First-principles data

When S on O's site in MgO (space group Fm-3m) (neutral) is calculated with HSE06, the on-site IFC of S (isotropic) is 20.7 eV/Å².
We ran r²SCAN on O-site S (S(O)) in rhombohedral indium gallium zinc oxide (space group R3m) (ordered model, (1 Ga + 3 Zn)-coordinated O site, neutral) and found that its smallest eigenvalue of the on-site force-constant matrix of S is 13.4 eV/Å², its on-site IFC of S (intermediate axis) is 14.4 eV/Å² and its on-site force constant of S along the stiffest direction is 14.4 eV/Å².
We ran r²SCAN on As-site S (S(As)) in indium(III) arsenide (charge +1) (remark: the host's gap nearly or wholly closes in this functional) and found that its on-site IFC of S (isotropic) is 5.7 eV/Å².
When N-site S (S(N)) in cubic boron nitride (space group F-43m) (charge +1) is calculated with PBEsol, the on-site IFC of S (isotropic) is 41.3 eV/Å².
We ran r²SCAN on a substitutional S dopant (S(C)) in cubic carbon (space group Fd-3m) (neutral) and found that its smallest eigenvalue of the on-site force-constant matrix of S is 27.5 eV/Å², its on-site IFC of S (intermediate axis) is 55.2 eV/Å² and its on-site force constant of S along the stiffest direction is 55.2 eV/Å².